An O atom (bonded to 2 In, 1 Ga and 1 Zn at 1.91 to 2.29 Å) in amorphous InGaZnO4 (cooled at 3 K/ps) (defect-free, quenched sample 5) was studied in r2SCAN (remark: such values missed their lab check; a learned potential made the glass), where its quadrupole coupling C_Q of ¹⁷O equals -3.60 MHz and its field-gradient asymmetry η equals 0.48.